Formula, Space group, Case, observed, Theory, Remark, Result
C (carbon), #166, "two-dimensional crystal, 3 layers", -, rev-vdW-DF2, -, cleavage energy E_cl 0.36 J/m^2
CaEu(11-20) slab, #187, 5.8 Å film, -, GGA-PBE, -, ⟨d_NN⟩ 3.792 Å; slab thickness between the outermost nuclei 4.020 Å; minimum atomic pair distance r_min 3.777 Å
H2Zn4AsPO10, #1, -, -, GGA-PBE, doubtful: it includes the strain energy of another functional's geometry, mixing energy relative to HZn2PO5 and HZn2AsO5 in the P-1 structure 1.853 meV per atom
CaGa2Si2, #139, -, -, MACE-MPA-0 (machine-learned potential), -, atomic volume 20.2 Å³ per atom
TiNbN2, I41/amd, -, -, LDA, -, density of states within about 0.4 eV of the Fermi energy 0.477 states/eV per atom
Y2Sc2InN5, #12, "V_N^{0} (next to 2 Sc and 4 Y), 30-atom cell, from the pure elements", -, LDA, doubtful: it includes the strain energy of another functional's geometry, E_form 4.32 eV
6H-ZnS, P63mc, "(10-10) surface, 7.8 Å film", "bulk ZnS (6H, P63mc): band gap = 3.84 eV", r2SCAN+D3(BJ)-ATM, -, calculated minimum vertical band gap 1.350 eV
GeSb2SeTe3, -, two-dimensional crystal, -, GGA-PBEsol, doubtful, CBM depth below vacuum 4.32 eV
wurtzite mercury sulfide(11-20) slab, -, 4.2 Å film, "bulk HgS (α (cinnabar, hexagonal), P3121): band gap = 2.0 eV", HSE06, -, calculated minimum vertical band gap 2.404 eV
TaNb3N4, #42, -, -, GGA-PBEsol, -, density of states within about 0.4 eV of the Fermi energy 0.114 states/eV per atom
molybdenite (molybdenum disulfide), #194, "Al_Mo, 1 in 8", -, LDA, -, calculated gap between the highest occupied and lowest unoccupied levels 0.000 eV
half-Heusler ScPdSb(110) slab, -, 11.1 Å film, -, GGA-PBEsol, -, vacuum work function 3.94 eV